DFT results

r2SCAN+rVV10 run on SiO2(101) (α-cristobalite, 4.9 single silanols/nm²), band of the symmetric Si-C stretch of CH3 bonded to Si (mixed with the symmetric Si-O stretch of O bonded to two Si; one mode per cell) at the reacting site before the step O-SiMe3* + SiCl4 → O-SiCl3* + SiMe3Cl (earlier: SiMe3(NMe2) binds at O-H and loses NMe2 as HNMe2), computational cell 1.6 nm² in area (remark: such values missed their lab check in r2SCAN+rVV10; less sure, as it couples to atoms that were held) finished: harm. freq. = 600 1/cm, harmonic wavenumber after deuteration (H → D) = 545 1/cm